Simulation summary

At the PBE+D3(BJ) level, an atomically thin sheet of WSSe (P3̄m1, No. 164) (1-layer slab) (remark: doubtful) shows an ionisation energy of 5.02 eV.
According to PET-OMat-S (machine-learned potential), the (10-11) surface of trigonal Te (P3121) (16.0 Å film) has a surface energy of 0.19 J/m2.
At the DFT-PBEsol level, a neutral vacancy on the P sublattice (4-fold site) in orthorhombic tungsten diphosphide (cell size N_atoms = 36) shows a maximum change in position of a host atom of 0.291 Å.
At the SevenNet-0 (machine-learned potential) level, In₆P₃Sb₂As (Cm, No. 8) shows a Hill shear modulus of 14.46 GPa, a Hill Young's modulus EH of 38.84 GPa, a polycrystalline Poisson's ratio ν (Hill average) of 0.343, a hardness (Vickers, empirical estimate) of 2.184 GPa, a longitudinal wave velocity of the polycrystalline aggregate of 3.460 km s⁻¹ and a transverse sound velocity vt of the polycrystalline aggregate of 1.693 km s⁻¹.
According to SevenNet-0+D3(BJ) (machine-learned potential), a neutral vacancy on the Sn sublattice (site 2 of 2) in HfSnO₄ (Cm, No. 8) (36-atom supercell, elemental reference states) has an E_f of 11.12 eV.
According to DFT-HSE06, a neutral vacancy on the Se sublattice in a sheet of ordered GeS₀.₅Se₀.₅ (cell size N_atoms = 32) has an EA of 3.46 eV.
According to DFT-PBEsol, a (110) film of NiFe (about 9 Å thick ({100} on the underlying cubic axes)) has a total magnetic moment per atom of 1.71 μB per atom.
According to PET-OMat-S+D3(BJ) (machine-learned potential), Bi4SSe5 (C2/m) has a lowest optical phonon frequency at Γ (imaginary shown as negative) of 39.61 cm-1.
According to DFT-r2SCAN, ordered Mg₀.₁₂₅Cd₀.₁₂₅Zn₀.₇₅O (Cm, No. 8) has a calculated E_gap of 1.30 eV.
At the HSE06@PBE level, the (100) surface of ordered InSe₀.₅S₀.₅ (Pmn2₁, No. 31) (thickness t = 8.1 Å) shows an EA of 4.25 eV.
At the DFT (LDA) level, Mn substituting for Zn in ordered Mg₀.₅Cd₀.₂₅Zn₀.₂₅S (I4̄2m, No. 121) (1-in-4 doping, with +1.2% equibiaxial strain parallel to (001)) shows a calculated max. energy gap near EF of 1.493 eV and a calculated occupied-unoccupied gap of 1.493 eV.
At the DFT-PBEsol level, a neutral Te vacancy in HfZrSe2Te2 (P2/m) (24-atom cell) shows an average outward displacement of the defect's nearest neighbors of 0.325 Å and a maximum change in position of a host atom of 0.350 Å.